TiYSe (P4/nmm, no. 129) | HSE06 | elastic modulus C13 40.58 GPa | elastic modulus C33 122.7 GPa | elastic modulus C44 47.13 GPa | max. atomic spin moment ms 0.798 μB | isotropic Poisson ratio (VRH) 0.234
TiSn₃S₇Te (P3m1, no. 156) | BEEF-vdW (remark: doubtful: it relaxed to a cell whose proportions differ from the given one's by over 8%) | ΔEf -0.59 eV atom⁻¹
Co₃VS₄ (P-43m, no. 215), on the lattice of VCo3Se4 | rMGGAC | calculated electronic band gap 0.00 eV
LuYB₂ (P-1, no. 2) | r2SCAN | ΔEf -0.47 eV atom⁻¹